Simulation summary

When cleavage on the (100) plane of Ru (Fm-3m) (cut between atomic planes 1.89 Å apart) is calculated with DFT (r2SCAN), the number of broken bonds per unit area is 55.8 per nm² and the longitudinal elastic constant normal to the plane is 502 GPa. When cleavage along the (110) plane of Al (Fm-3m) (interlayer spacing 1.41 Å at the cleavage plane) is calculated with DFT (r2SCAN), the number of broken bonds per unit area is 53.3 per nm² and the longitudinal elastic constant normal to the plane is 154 GPa. When cleavage along the (100) plane of Pt2Si (I4/mmm) (platinum and silicon in the top layer of each fracture surface, split between planes spaced 1.97 Å apart) is calculated with DFT (r2SCAN), the number of broken bonds per unit area is 34.0 per nm² and the longitudinal elastic constant normal to the plane is 321 GPa. We ran DFT (r2SCAN) on cleavage on the (100) plane of SrTiO3 (Pm-3m) (cubic perovskite structure, cut between atomic planes 1.95 Å apart, with Sr and O outermost on one side and Ti and O on the other) (remark: in r2SCAN the structure is unstable, or nearly so, even before it's strained) and found that its number of broken bonds per unit area is 32.8 per nm². We ran DFT (r2SCAN) on cleavage along the (110) plane of GaAs (F-43m) (gallium and arsenic in the top layer of each fracture surface, split between planes spaced 2.00 Å apart) and found that its number of broken bonds per unit area is 8.8 per nm² and its longitudinal elastic constant normal to the plane is 143 GPa. When cleavage along the (110) plane of CdTe (F-43m) (cadmium and tellurium in the top layer of each fracture surface, split between planes spaced 2.32 Å apart) is calculated with DFT (r2SCAN), the number of broken bonds per unit area is 6.6 per nm² and the longitudinal elastic constant normal to the plane is 63 GPa.